Task: estimate the r2SCAN+rVV10 result for P2₁/c arsenic triselenide (010) deposited on F4̄3m TaRuSb(110).
Answer: interface separation energy 1.45 J/m^2, shortest distance across the interface 2.47 angstrom and interfacial dipole 0.26 eV

Task: estimate the r2SCAN+rVV10 result for cobalt aluminide (110) bonded to Mo-ended trimolybdenum silicide (001).
Answer: work of interfacial separation per unit area 3.64 J/m^2, metal–substrate work of adhesion Wa (not exceeding 2σ_metal) 3.64 J/m^2, wetting angle 69 deg and interfacial distance 1.56 angstrom

Q: What does r2SCAN with HSE06 band edges give for BeCo on amorphous HfO2 (remark: a learned potential made the glass; doubtful)?
A: The Schottky barrier Φp is 3.942 eV.

Task: estimate the HSE06+SOC result for the AlGaN (Al fraction 0.625)/AlGaN (Al fraction 0.9375) heterojunction (substrate: AlN(0001)) (remark: this method failed a lab check: barrier for holes).
Answer: band offset VBM(first layer) − VBM(second layer) 0.275 eV

Task: estimate the r2SCAN+rVV10 result for P6₃/mmc manganese antimonide (101̄0) deposited on F4̄3m Li₂AgSb(110) (remark: this method failed a lab check: work of separation).
Answer: interface separation energy 0.75 J/m^2

Task: estimate the r2SCAN result for 4H-SiC(0001̄) contacted by LaIr₂.
Answer: interfacial energy 1.13 J/m^2

Task: estimate the a dielectric-dependent hybrid+SOC result for the yttrium orthoaluminate/Sr₀.₅Ca₀.₅Ti₀.₂₅Ge₀.₇₅O₃ heterojunction (substrate: YAlO₃(001)).
Answer: band offset VBM(first layer) − VBM(second layer) -0.032 eV, theoretical bandgap of the first layer 8.063 eV and theoretical bandgap of the second layer 5.246 eV

Q: What does HSE06 give for boron substituted for gallium or indium at the interface between In₀.₂₅Ga₀.₇₅N and the GaN(0001) substrate (2.85×10¹⁴ atoms/cm²)?
A: The substitutional impurity energy on the gallium site in the bulk region of GaN, referenced to the principal interface site is 0.65 eV, the solute energy relative to the main interface site (substituted for Ga, second atomic layer on the In₀.₂₅Ga₀.₇₅N side) is 0.00 eV and the substitutional impurity energy on the gallium site in the bulk region of In₀.₂₅Ga₀.₇₅N, referenced to the principal interface site is 0.08 eV.

Task: estimate the r2SCAN+rVV10 with HSE06 band edges result for iron(110) bonded to anatase-type titanium dioxide (101).
Answer: Schottky barrier Φn 0.14 eV

Q: What does r2SCAN+rVV10 give for Pnma titanium monosilicide (001) deposited on P6₃/mmc magnesium(0001)?
A: The interface separation energy is 1.71 J/m^2, the shortest distance across the interface is 2.64 angstrom and the contact potential difference Φ(film) − Φ(substrate) is 0.07 eV.

Task: estimate the r2SCAN+rVV10 with HSE06 band edges result for I41/amd ZrSiO4(100) on I4/mmm Bi2O2Se(101).
Answer: band offset VBM(film) − VBM(substrate) -4.36 eV

Task: estimate the r2SCAN+rVV10 with HSE06 band edges result for Pna2₁ zinc silicon nitride (010) deposited on R3̄c rhodium trifluoride (011̄2).
Answer: band offset VBM(film) − VBM(substrate) 1.00 eV and band offset CBM(film) − CBM(substrate) 2.67 eV

Task: estimate the r2SCAN+rVV10 result for Cc dicopper tin trisulfide (010) deposited on P2₁/c tricalcium tungstate (010).
Answer: interface separation energy 1.17 J/m^2, shortest distance across the interface 1.98 angstrom and interfacial dipole 1.45 eV

Task: estimate the r2SCAN+rVV10 with HSE06 band edges result for Fm3̄m calcium selenide (100) deposited on Fd3̄m magnesium aluminate (100).
Answer: band offset VBM(film) − VBM(substrate) 2.78 eV and band offset CBM(film) − CBM(substrate) -1.65 eV

Task: estimate the r2SCAN+rVV10 result for osmium(0001) bonded to TiO2-ended strontium titanate (001).
Answer: interfacial distance 2.12 angstrom

Q: What does r2SCAN with HSE06 band edges give for a crystalline NbPd/zirconia gate stack (remark: a learned potential made the glass; doubtful)?
A: The Schottky barrier Φp is 3.821 eV.

Task: estimate the r2SCAN+rVV10 result for Pm3̄n niobium-tin(110) deposited on Fdd2 gold(III) oxide (010) (remark: this method failed a lab check: work of separation).
Answer: interface separation energy 5.82 J/m^2

Task: estimate the r2SCAN+rVV10 result for Pnma sodium pentasulfide (110) deposited on Fd3̄m zinc rhodium oxide (110).
Answer: interface separation energy 1.79 J/m^2, shortest distance across the interface 2.21 angstrom and interfacial dipole -0.83 eV

Task: estimate the r2SCAN+rVV10 with HSE06 band edges result for P4̄m2 CdZnTe₂(100) [zincblende (110)] deposited on Fm3̄m lanthanum phosphide (100).
Answer: band offset VBM(film) − VBM(substrate) 0.00 eV and band offset CBM(film) − CBM(substrate) 1.45 eV

Q: What does r2SCAN+rVV10 give for Fm3̄m scandium monosulfide (100) deposited on Fm3̄m sodium fluoride (100)?
A: The shortest distance across the interface is 2.98 angstrom and the interfacial dipole is 0.67 eV.

Q: What does r2SCAN+rVV10 give for lanthanum(111) bonded to Hf-ended strontium hafnate (010)?
A: The interfacial distance is 2.29 angstrom.

Task: estimate the r2SCAN+rVV10 result for Fm3̄m iridium(100) deposited on P4̄m2 InGaAs₂(001) [zincblende (100)] (remark: this method failed a lab check: work of separation).
Answer: interface separation energy 3.08 J/m^2

Task: estimate the r2SCAN+rVV10 result for P3̄m1 palladium ditelluride (0001) deposited on P6₃/mmc tungsten diselenide (0001) (remark: this method failed a lab check: work of separation).
Answer: interface separation energy 0.31 J/m^2

Q: What does r2SCAN+rVV10 give for cobalt(0001) bonded to lead(II) oxide (001)?
A: The interfacial distance is 2.55 angstrom.